Calculated properties

With r2SCAN+rVV10, we obtain for the etch step (*N)SiF3 + HF(g) → *NH + SiF4(g) (HF breaking the last Si-N back bond, with a neighbouring group of the surface as the proton's relay; once the site has reacted with 2 HF) on a-Si3N4 surface at coverages of 4.3 nm⁻² for NH2 and 4.3 nm⁻² for NH (reacting Si initially has nearest neighbors F at 1.57, 1.58 and 1.59 Å and N at 1.68 Å and loses its bond to the one at 1.68 Å, 1.16 nm² cell) (remark: not checked against measurements; one patch of a glass that a learned potential made; one site of one small amorphous model; the reference surface relaxed to a lower form; the surface is metastable, as it has a lower form) an energy change on adsorption of the intact reactant (negative if bound) of -0.84 eV and an E(separated products) − E(separated reactants) at the best site found of -0.77 eV. With HSE06-D3(BJ)//r2SCAN+rVV10, we obtain for the reaction N-H* + WF6 → N-WF5* + HF (first ligand exchange) on (NH2 + H)/GaN(10-10) at a coverage of one NH2 on each surface Ga and one H on each surface N (0.99 nm² surface cell) (remark: not checked against measurements; includes a rearrangement of the surface; other bonds change too) an energy change on reactant adsorption (adsorbed minus separated) of -1.61 eV. Calculations on the reaction SbH3(g) → SbH2* + H* (dissociative adsorption; SbH2 goes to the In atom and H to the As atom) at two bonded surface atoms (bare In and bare As) on clean InAs(110) (1.57 nm² cell) with rev-vdW-DF2//r2SCAN+rVV10 (remark: not checked against measurements) yield an energy of adsorption before reaction, with negative values for bound states of -0.47 eV, an energy of reaction, from isolated reactants to product of -0.48 eV and a ΔE_rxn from the separated reactants to the product, at the most favourable site found of -0.79 eV. With rev-vdW-DF2//r2SCAN+rVV10, we obtain for the reaction Al(CH3)3(g) + NH2* → NH(Al(CH3)2)* + CH4(g) (exchange with a surface group; the two bonds swap partners) at a surface In atom on otherwise adsorbate-free InN(10-10) surface (H* on an N next to the site, 1.61 nm² cell) (remark: not checked against measurements; the surface rearranged as it relaxed) an energy of adsorption before reaction, with negative values for bound states of -2.38 eV, an energy of the separated products relative to the separated reactants of -2.31 eV, a reaction energy excluding product desorption (separated reactants to adsorbed products) of -2.50 eV and a ΔE_des of the gaseous product of 0.19 eV. With RPBE//r2SCAN+rVV10, we obtain for the reaction O-H* + Si3H8 → O-SiH2(SiH3)* + SiH4 (first ligand exchange) on hydroxylated α-Al2O3(0001) surface bearing 15.3 bridging OH per nm² (1.37 nm² surface cell) (remark: not checked against measurements) an energy change on reactant adsorption (adsorbed minus separated) of 0.38 eV, a reaction energy with reactants and products at infinite separation of 1.21 eV, a reaction energy at the best site found, after byproduct desorption and relative to the separated reactants of -0.27 eV, an energy change on going from infinitely separated reactants to surface-bound products, before any desorb of 1.36 eV and an energy required to desorb the gaseous product of -0.15 eV. Calculations on the ligand transfer Cl* + Hhfac → hfac* + HCl, which hands hfac to a top Cu atom (originally bonded to 3 Cl) on CuCl(110) slab (surface unit cell of 1.60 nm²) with r2SCAN+rVV10 (remark: not checked against measurements; the whole slab distorted, so it may not be the real surface) yield an energy of adsorption before the reaction step (negative if bound) of -0.78 eV and a ΔE (separated reactants → separated products, most stable surface structure found) of 0.42 eV. With r2SCAN+rVV10, we obtain for the etch step (*Ge)(*Si)(*SiF)GeF + HF(g) → (*Ge)(*Si)GeF2 + *SiHF (HF breaking the Ge-Si dimer bond) on Si0.5Ge0.5(100)-(2×1), with one F on each dimer atom (at the Ge that starts bonded to F at 1.75, Si at 2.40, Si at 2.47 and Ge at 2.44 Å, whose 2.47 Å bond breaks, 1.22 nm² cell) (remark: not checked against measurements; one random arrangement of the alloy) an energy change on adsorption of the intact reactant (negative if bound) of -0.60 eV and a ΔE_rxn from isolated reactants to product of -0.89 eV. With HSE06-D3(BJ)//r2SCAN+rVV10, we obtain for the etch step (*Si)2(*SiF)SiF + HF(g) → (*Si)2SiF2 + *SiHF (HF breaking the Si-Si dimer bond; biaxially strained by +2%) on F-Si(100) surface (2×1, 1 F on each dimer atom) (1.23 nm² supercell) (remark: not checked against measurements) an energy change on adsorption of the intact reactant (negative if bound) of -0.33 eV.